Calculated properties

HfTiSe2Te2 (C2/m); r2SCAN+rVV10 (remark: doubtful: it includes the strain energy of another functional's geometry); formation energy: -1.16 eV atom⁻¹
BePbHgSe3 (Cm); DFT-HSE06; formation energy: -0.47 eV atom⁻¹
Cu4RuTa (F-43m); optB86b-vdW; formation energy: 0.00 eV atom⁻¹
As3Ba2Cu3Sr (R32), R32 atomic arrangement with 58% mixed pairs; PET-OMat-S (machine-learned potential); formation energy: -0.74 eV atom⁻¹